Relaxed structures from a DFT study of As on Ga's site at the Ga core of the perfect 60° dislocation in GaP (F-43m)

They can include metastable forms and reference structures, such as a clean host or a free molecule. Learned potentials proposed many of the starting structures, and made any amorphous part.

The defect in the dipole's cell (AsGa287P288), relaxed in r2SCAN:
576
Lattice="18.2202 -18.9769 -0.8794 21.7806 18.9769 0.4988 0 0 15.4207" pbc="T T T"
P 23.848 -0.412 -0.228
P 22.118 -3.564 -0.004
Ga 24.333 -2.756 0.002
Ga 17.611 -2.742 -0.012
P 20.065 -6.73 0.121
Ga 22.28 -5.935 0.118
P 15.469 -3.6 0.064
P 19.858 -16.224 0.198
Ga 22.155 -15.453 0.214
Ga 15.507 -15.42 0.248
Ga 17.87 -12.256 0.25
Ga 24.578 -12.288 0.245
P 17.912 -9.893 0.248
P 24.641 -9.886 0.231
Ga 20.129 -9.101 0.232
P 26.876 -6.649 0.188
Ga 15.635 -5.948 0.196
P 29.165 -3.292 0.175
P 15.654 -13.06 0.305
P 22.319 -13.092 0.255
Ga 26.888 -9.075 0.264
Ga 29.129 -5.757 0.253
P 10.658 -0.657 0.264
Ga 13.529 -9.116 0.358
P 13.471 -6.789 0.357
Ga 11.183 -2.926 0.383
P 11.332 -9.895 0.481
Ga 31.62 -2.633 0.47
Ga 9.107 -6.131 0.586
P 38.891 -0.424 0.638
P 6.885 -6.787 0.693
P 9.095 -3.844 0.707
P 32.247 -0.311 0.706
Ga 34.56 0.425 0.667
Ga 4.981 -2.756 0.844
P 35.064 2.759 0.805
Ga 33.124 6.77 0.923
P 5.52 -0.439 1.04
Ga 7.868 0.295 1.045
Ga 1.173 0.412 1.015
Ga 30.908 3.813 0.964
P 30.899 6.108 1.021
P 8.491 2.628 1.11
P 28.75 3.006 1.117
Ga 28.67 9.878 1.123
Ga 10.911 3.319 1.233
P 10.881 5.776 1.214
Ga 26.499 6.807 1.197
P 13.132 9.089 1.234
P 26.463 9.13 1.216
P 24.338 5.951 1.307
Ga 13.124 6.664 1.283
P 19.874 9.082 1.331
Ga 15.387 9.879 1.304
Ga 22.09 9.886 1.307
P 22.145 12.246 1.337
P 15.449 12.272 1.31
Ga 24.362 13.063 1.298
P 15.618 2.738 1.411
Ga 17.834 3.548 1.438
Ga 24.462 3.601 1.364
P 17.693 5.919 1.359
Ga 19.911 6.716 1.356
Ga 17.721 13.036 1.352
P 17.915 15.404 1.413
P 24.532 15.418 1.377
Ga 20.202 16.211 1.422
P 13.86 -0.507 1.493
P 22.313 2.754 1.45
Ga 16.006 0.382 1.592
P 20.524 -0.419 1.674
P 27.16 -0.337 1.7
Ga 22.692 0.407 1.659
P 18.755 -3.571 1.926
Ga 20.941 -2.768 1.895
Ga 18.937 -5.933 2.046
P 25.571 -3.511 1.974
Ga 14.344 -2.807 1.972
Ga 27.825 -2.654 2.03
Ga 29.071 0.872 1.961
Ga 18.791 -15.412 2.13
Ga 23.486 -9.091 2.137
P 16.746 -6.741 2.123
P 23.445 -6.708 2.064
Ga 25.682 -5.896 2.091
P 16.543 -16.234 2.163
P 18.956 -13.047 2.17
Ga 21.199 -12.255 2.155
Ga 14.601 -12.239 2.246
P 21.248 -9.88 2.156
P 28.006 -9.917 2.207
Ga 16.81 -9.093 2.177
P 30.264 -6.613 2.212
P 14.616 -9.9 2.271
Ga 12.372 -6.028 2.301
P 12.254 -3.709 2.289
Ga 10.229 -9.157 2.43
Ga 32.553 -5.883 2.352
P 32.712 -3.495 2.404
P 10.202 -6.853 2.487
Ga 35.061 -2.752 2.467
Ga 5.844 -5.973 2.644
P 35.572 -0.416 2.583
Ga 37.861 0.401 2.574
P 5.93 -3.637 2.746
Ga 8.14 -2.973 2.674
Ga 31.362 0.693 2.675
Ga 34.103 3.644 2.752
P 34.178 5.972 2.83
P 2.207 -0.407 2.937
P 31.9 2.965 2.862
P 8.758 -0.707 2.997
Ga 4.504 0.391 2.973
P 5.023 2.724 3.015
Ga 7.37 3.468 3.036
Ga 29.806 6.837 2.972
P 29.775 9.144 3.029
Ga 27.651 3.763 3.066
P 7.472 5.867 3.059
P 27.611 6.073 3.107
Ga 9.754 6.626 3.125
Ga 12.012 9.927 3.145
P 12.171 2.614 3.197
P 14.301 5.895 3.232
Ga 23.229 6.739 3.238
P 16.519 9.083 3.24
P 23.185 9.092 3.227
Ga 25.379 9.91 3.159
P 25.413 12.249 3.209
Ga 12.616 0.243 3.312
P 25.572 2.806 3.297
Ga 14.404 3.505 3.297
P 21.038 5.925 3.287
Ga 16.541 6.701 3.274
Ga 18.759 9.87 3.259
P 18.823 12.24 3.277
Ga 21.064 13.041 3.274
P 21.259 15.403 3.339
Ga 23.508 16.233 3.321
P 18.999 2.753 3.388
Ga 21.186 3.563 3.364
P 17.189 -0.421 3.561
P 23.848 -0.412 3.627
Ga 19.363 0.398 3.562
Ga 25.979 0.481 3.582
Ga 17.615 -2.763 3.83
P 15.467 -3.603 3.917
P 22.118 -3.562 3.853
Ga 24.333 -2.755 3.858
P 20.065 -6.72 3.987
P 26.877 -6.648 4.044
Ga 15.635 -5.949 4.05
Ga 22.282 -5.931 3.975
P 29.164 -3.292 4.03
P 19.857 -16.215 4.05
Ga 15.507 -15.418 4.102
Ga 22.148 -15.421 4.053
P 22.302 -13.045 4.084
Ga 24.574 -12.28 4.096
Ga 17.869 -12.25 4.102
P 17.908 -9.888 4.1
P 24.624 -9.881 4.075
Ga 20.125 -9.088 4.068
Ga 26.878 -9.073 4.112
Ga 29.13 -5.756 4.109
P 10.658 -0.657 4.117
P 15.654 -13.058 4.159
Ga 13.526 -9.117 4.212
P 13.47 -6.789 4.211
Ga 11.181 -2.925 4.238
P 11.33 -9.895 4.336
Ga 31.62 -2.633 4.325
Ga 9.106 -6.132 4.441
P 6.884 -6.787 4.548
P 38.892 -0.421 4.492
Ga 34.56 0.426 4.522
P 9.094 -3.844 4.561
P 32.247 -0.311 4.561
Ga 4.982 -2.762 4.702
P 35.064 2.76 4.66
Ga 30.908 3.813 4.819
Ga 33.123 6.77 4.778
P 5.524 -0.447 4.9
Ga 7.87 0.294 4.902
Ga 1.175 0.417 4.868
P 30.898 6.108 4.877
P 8.494 2.627 4.968
P 28.75 3.007 4.972
Ga 28.669 9.878 4.978
Ga 10.912 3.318 5.089
P 10.883 5.775 5.071
Ga 13.126 6.663 5.14
Ga 26.5 6.807 5.052
P 13.136 9.088 5.092
P 26.463 9.13 5.071
Ga 24.463 3.602 5.219
P 17.694 5.92 5.214
P 24.338 5.951 5.162
Ga 19.911 6.716 5.21
P 19.874 9.082 5.186
Ga 15.39 9.879 5.161
Ga 22.09 9.885 5.162
P 22.145 12.245 5.192
P 15.449 12.272 5.165
Ga 17.721 13.037 5.208
Ga 24.362 13.061 5.153
P 24.532 15.415 5.233
P 13.86 -0.506 5.346
P 15.618 2.74 5.26
P 22.314 2.756 5.306
Ga 17.835 3.549 5.292
P 17.916 15.405 5.268
Ga 20.203 16.213 5.276
Ga 16.005 0.385 5.436
P 20.524 -0.416 5.529
Ga 22.693 0.409 5.515
P 27.16 -0.336 5.555
Ga 20.94 -2.765 5.749
P 18.751 -3.562 5.78
P 25.571 -3.509 5.83
Ga 14.343 -2.805 5.825
Ga 29.071 0.872 5.816
P 23.445 -6.704 5.92
Ga 18.932 -5.922 5.901
Ga 25.682 -5.894 5.947
Ga 27.826 -2.653 5.885
P 16.543 -16.233 6.017
Ga 18.79 -15.41 5.984
P 18.956 -13.044 6.022
Ga 21.196 -12.247 6.011
P 21.244 -9.872 5.995
Ga 16.806 -9.089 6.025
Ga 23.484 -9.087 5.991
P 16.744 -6.737 5.978
Ga 14.601 -12.238 6.099
P 14.613 -9.899 6.126
P 27.999 -9.915 6.057
P 30.264 -6.612 6.067
P 12.253 -3.708 6.142
Ga 12.37 -6.027 6.154
Ga 32.554 -5.883 6.207
Ga 10.229 -9.157 6.285
P 10.201 -6.853 6.342
P 32.712 -3.495 6.259
Ga 35.061 -2.752 6.321
P 35.572 -0.416 6.438
Ga 37.861 0.402 6.428
Ga 5.845 -5.975 6.501
Ga 8.142 -2.974 6.53
Ga 31.362 0.694 6.531
P 5.932 -3.639 6.604
Ga 34.103 3.645 6.607
P 31.901 2.965 6.717
P 34.178 5.972 6.685
P 2.206 -0.405 6.789
Ga 4.501 0.4 6.819
Ga 29.807 6.837 6.828
P 8.761 -0.708 6.853
P 5.017 2.739 6.854
Ga 7.367 3.471 6.888
Ga 27.651 3.764 6.921
P 7.467 5.871 6.91
P 29.776 9.144 6.884
P 27.611 6.074 6.963
Ga 9.752 6.627 6.978
Ga 12.009 9.928 6.997
Ga 25.38 9.91 7.015
P 12.172 2.613 7.053
P 14.303 5.891 7.088
P 21.039 5.928 7.142
Ga 16.542 6.7 7.129
Ga 23.23 6.741 7.093
P 16.52 9.083 7.096
P 23.186 9.094 7.082
Ga 18.759 9.87 7.114
P 18.823 12.24 7.132
P 25.413 12.249 7.064
Ga 21.064 13.042 7.129
Ga 12.617 0.242 7.167
P 19.001 2.759 7.243
P 25.572 2.808 7.152
Ga 14.407 3.5 7.153
Ga 21.188 3.568 7.218
P 21.259 15.404 7.194
Ga 23.508 16.234 7.175
P 17.183 -0.396 7.406
Ga 19.365 0.405 7.417
Ga 25.98 0.483 7.437
P 23.849 -0.409 7.483
P 22.117 -3.558 7.708
Ga 24.334 -2.753 7.714
Ga 17.604 -2.723 7.67
P 20.059 -6.706 7.842
Ga 22.28 -5.926 7.829
P 15.467 -3.596 7.768
P 19.857 -16.218 7.902
Ga 22.148 -15.427 7.902
P 22.304 -13.054 7.932
P 17.904 -9.889 7.948
P 24.622 -9.88 7.929
Ga 20.107 -9.073 7.9
P 26.877 -6.647 7.9
Ga 15.629 -5.943 7.902
P 29.164 -3.291 7.885
Ga 15.507 -15.419 7.957
P 15.653 -13.058 8.014
Ga 17.868 -12.253 7.954
Ga 24.574 -12.281 7.951
Ga 26.878 -9.072 7.965
Ga 29.13 -5.756 7.964
P 10.66 -0.657 7.974
Ga 13.526 -9.114 8.067
P 13.467 -6.787 8.065
Ga 11.184 -2.926 8.094
P 11.331 -9.894 8.191
Ga 31.62 -2.632 8.18
Ga 9.108 -6.132 8.297
P 38.891 -0.423 8.347
P 6.886 -6.787 8.405
P 9.096 -3.844 8.418
P 32.248 -0.311 8.416
Ga 34.561 0.426 8.377
P 35.064 2.76 8.516
Ga 4.981 -2.756 8.555
Ga 33.125 6.771 8.634
P 5.521 -0.438 8.749
Ga 1.173 0.415 8.722
Ga 30.908 3.814 8.674
P 30.9 6.109 8.732
Ga 7.869 0.295 8.755
P 8.491 2.628 8.82
P 28.75 3.009 8.828
Ga 28.671 9.878 8.834
Ga 10.912 3.319 8.943
P 10.881 5.776 8.925
Ga 26.501 6.809 8.907
P 13.132 9.088 8.945
P 26.464 9.132 8.927
P 24.34 5.955 9.017
Ga 13.125 6.662 8.993
P 19.875 9.082 9.041
Ga 15.388 9.879 9.015
Ga 22.091 9.886 9.017
P 22.146 12.246 9.047
P 15.449 12.272 9.02
Ga 24.362 13.063 9.008
P 15.62 2.737 9.12
Ga 17.836 3.549 9.148
Ga 24.465 3.607 9.074
P 17.694 5.92 9.07
Ga 19.912 6.716 9.066
Ga 17.721 13.036 9.063
P 17.915 15.404 9.123
P 24.533 15.418 9.087
Ga 20.202 16.212 9.131
P 13.861 -0.506 9.204
P 22.316 2.762 9.16
Ga 16.007 0.381 9.299
P 20.528 -0.406 9.384
P 27.162 -0.335 9.411
Ga 22.696 0.418 9.369
P 18.737 -3.504 9.609
Ga 20.943 -2.753 9.605
Ga 18.904 -5.844 9.716
P 25.572 -3.507 9.685
Ga 14.346 -2.805 9.68
Ga 27.826 -2.653 9.74
Ga 29.073 0.874 9.671
Ga 18.788 -15.422 9.838
P 21.265 -9.918 9.78
Ga 23.492 -9.084 9.848
P 16.744 -6.725 9.828
P 23.441 -6.702 9.776
Ga 25.681 -5.893 9.802
P 16.54 -16.237 9.872
P 18.952 -13.056 9.873
Ga 21.195 -12.284 9.864
P 27.997 -9.916 9.912
Ga 16.813 -9.076 9.869
P 30.263 -6.613 9.922
Ga 14.606 -12.236 9.957
P 14.62 -9.894 9.981
Ga 12.372 -6.027 10.011
P 12.256 -3.708 9.999
Ga 10.232 -9.156 10.142
Ga 32.553 -5.883 10.063
P 32.711 -3.496 10.115
P 10.204 -6.852 10.198
Ga 35.06 -2.752 10.177
P 35.571 -0.418 10.294
Ga 37.86 0.399 10.284
Ga 5.845 -5.972 10.355
Ga 8.142 -2.973 10.385
Ga 31.362 0.694 10.385
P 5.931 -3.635 10.457
Ga 34.104 3.646 10.463
P 34.182 5.975 10.541
P 2.206 -0.405 10.644
P 31.902 2.966 10.572
P 8.76 -0.707 10.707
Ga 4.5 0.401 10.674
P 5.016 2.739 10.709
Ga 7.366 3.47 10.742
Ga 29.809 6.839 10.683
P 29.778 9.145 10.74
Ga 27.654 3.769 10.776
P 7.468 5.869 10.763
P 27.613 6.078 10.818
Ga 9.752 6.627 10.832
P 12.171 2.614 10.908
P 14.302 5.893 10.943
Ga 23.23 6.741 10.949
P 23.186 9.094 10.937
Ga 12.007 9.927 10.852
Ga 25.38 9.911 10.87
P 25.413 12.251 10.919
Ga 12.617 0.243 11.023
P 25.576 2.814 11.007
Ga 14.406 3.502 11.008
P 21.039 5.927 10.998
Ga 16.541 6.701 10.984
P 16.518 9.083 10.95
Ga 18.759 9.87 10.969
P 18.823 12.24 10.987
Ga 21.064 13.042 10.984
P 21.259 15.404 11.049
Ga 23.507 16.235 11.03
P 19.001 2.757 11.099
Ga 21.188 3.567 11.074
P 17.188 -0.41 11.274
P 23.855 -0.396 11.336
Ga 19.365 0.404 11.274
Ga 25.986 0.492 11.293
Ga 17.613 -2.748 11.544
P 20.025 -6.499 11.646
P 15.468 -3.598 11.628
P 22.132 -3.535 11.563
Ga 24.344 -2.735 11.569
Ga 22.285 -5.896 11.679
P 29.162 -3.293 11.74
P 19.856 -16.219 11.76
Ga 15.502 -15.426 11.814
Ga 22.149 -15.431 11.76
P 22.306 -13.059 11.794
Ga 17.875 -12.287 11.814
Ga 24.576 -12.286 11.806
P 17.861 -9.928 11.801
P 24.621 -9.886 11.785
As 20.153 -9.052 11.809
Ga 26.877 -9.075 11.821
P 26.875 -6.65 11.754
Ga 15.635 -5.945 11.76
Ga 29.129 -5.757 11.82
P 10.659 -0.657 11.828
P 15.652 -13.067 11.871
Ga 13.532 -9.114 11.924
P 13.471 -6.787 11.922
Ga 11.184 -2.925 11.949
P 11.335 -9.894 12.047
Ga 31.618 -2.634 12.035
Ga 9.107 -6.131 12.152
P 38.892 -0.423 12.202
Ga 34.557 0.423 12.232
P 6.885 -6.786 12.259
P 9.096 -3.843 12.273
P 32.245 -0.312 12.271
Ga 4.981 -2.755 12.409
P 35.06 2.755 12.371
Ga 30.909 3.813 12.53
Ga 33.125 6.771 12.489
P 5.52 -0.438 12.604
Ga 7.868 0.295 12.61
Ga 1.174 0.414 12.578
P 30.9 6.109 12.587
P 8.49 2.628 12.675
P 28.751 3.007 12.682
Ga 28.671 9.879 12.689
Ga 10.911 3.319 12.798
P 10.881 5.776 12.78
Ga 13.124 6.662 12.849
Ga 26.5 6.809 12.763
P 13.132 9.088 12.8
P 26.464 9.132 12.782
Ga 24.464 3.605 12.929
P 17.694 5.92 12.925
P 24.339 5.954 12.873
Ga 19.911 6.716 12.921
P 19.874 9.082 12.896
Ga 15.387 9.879 12.87
Ga 22.09 9.886 12.872
P 22.145 12.246 12.902
P 15.449 12.272 12.875
Ga 17.721 13.036 12.918
Ga 24.362 13.063 12.863
P 24.532 15.418 12.942
P 15.619 2.738 12.975
P 22.315 2.759 13.016
Ga 17.835 3.549 13.003
P 17.915 15.404 12.979
Ga 20.202 16.211 12.987
P 13.861 -0.507 13.059
P 20.526 -0.411 13.24
Ga 16.007 0.381 13.156
Ga 22.695 0.414 13.225
P 27.161 -0.337 13.266
P 18.747 -3.536 13.506
P 25.571 -3.511 13.539
Ga 14.346 -2.805 13.539
Ga 20.943 -2.759 13.462
Ga 29.071 0.872 13.529
P 23.433 -6.717 13.623
Ga 18.923 -5.888 13.622
Ga 27.825 -2.656 13.597
P 16.54 -16.239 13.729
Ga 18.788 -15.424 13.699
P 18.958 -13.062 13.741
Ga 23.505 -9.106 13.718
P 16.748 -6.734 13.687
Ga 25.673 -5.899 13.655
Ga 21.217 -12.33 13.753
Ga 14.605 -12.239 13.811
P 21.327 -9.999 13.846
P 14.622 -9.898 13.836
P 27.998 -9.916 13.767
Ga 16.816 -9.086 13.753
P 30.263 -6.613 13.777
Ga 12.373 -6.027 13.867
Ga 32.553 -5.884 13.918
P 12.256 -3.708 13.855
Ga 10.231 -9.156 13.996
P 32.711 -3.496 13.97
Ga 35.06 -2.753 14.032
P 10.203 -6.853 14.053
P 35.571 -0.418 14.148
Ga 37.86 0.398 14.139
Ga 5.844 -5.972 14.21
Ga 8.142 -2.973 14.24
Ga 31.362 0.694 14.242
P 5.931 -3.635 14.312
Ga 34.104 3.645 14.318
P 31.901 2.965 14.427
P 34.18 5.973 14.396
P 2.206 -0.405 14.501
Ga 4.5 0.4 14.531
Ga 29.807 6.837 14.538
P 8.759 -0.706 14.562
P 5.015 2.737 14.568
Ga 7.365 3.469 14.598
Ga 27.651 3.763 14.631
P 7.468 5.869 14.62
P 29.777 9.144 14.594
P 27.611 6.073 14.673
Ga 9.751 6.627 14.688
Ga 12.007 9.927 14.707
Ga 25.38 9.911 14.725
P 12.171 2.614 14.763
P 14.302 5.892 14.798
Ga 16.54 6.7 14.84
Ga 23.23 6.74 14.804
P 16.518 9.083 14.806
P 23.186 9.093 14.792
Ga 18.758 9.87 14.824
P 18.822 12.24 14.843
P 25.413 12.25 14.774
Ga 21.064 13.041 14.839
Ga 12.616 0.243 14.878
P 25.572 2.806 14.862
Ga 14.405 3.502 14.864
Ga 21.187 3.566 14.93
P 21.038 5.927 14.853
P 21.258 15.404 14.904
Ga 23.507 16.234 14.885
P 19 2.756 14.954
P 17.186 -0.407 15.133
Ga 19.364 0.402 15.129
Ga 25.979 0.481 15.147
